Simulation summary

At the PET-MAD, on structures that it relaxed and DFT didn't level, the (10-14) surface plane of calcium zirconium phosphide (CaZrP2) (R-3m, rhombohedral) (remark: on (10−14), with the saddle 0.05 eV below the gas) shows a dissociative adsorption barrier of gas-phase H2O (MLIP, on MLIP-relaxed structures) of 0.00 eV.
According to r2SCAN, the (100) cubic perovskite PaRbO3 surface (remark: may be polar) has a surface energy σ of 1.37 J m⁻².
At the r2SCAN level, titanium tantalum carbide (TiTaC) (P-1, triclinic) shows a formation energy from the elements of -0.70 eV atom⁻¹.
According to r2SCAN+D4, the (201) BiGeSe2I surface (C2/m, monoclinic) (alternative termination) (remark: may be polar) has a surface energy σ of 0.36 J m⁻².